Simulation summary

TlIrS2 (P6_3/mmc)
functional: LDA
elastic stiffness coefficient c33: 78.36 GPa
elastic stiffness coefficient c44: 23.65 GPa
Poisson's ratio (Voigt–Reuss–Hill average): 0.358
longitudinal sound speed in the polycrystalline material: 3.443 km/s
transverse acoustic velocity vT in polycrystalline form: 1.617 km/s
Debye temperature derived from elastic moduli: 201.7 K

LiTiPtGa (F-43m), on the lattice of LiZrPtGa
functional: TASK
CBM effective mass: 0.79 m₀

WSnSSe3 (Cm)
functional: r2SCAN+rVV10
density: 6.550 g/cc
average nearest-neighbor distance: 2.520 Å
lattice parameter a: 13.51 Å
cell parameter along the b axis: 3.561 Å
unit-cell edge length c: 6.767 Å
∠(a, c) of the conventional cell: 117.1 deg

NbRu5CuAl5 (I-4m2)
functional: HSEsol+SOC
V/N: 13 Å3/atom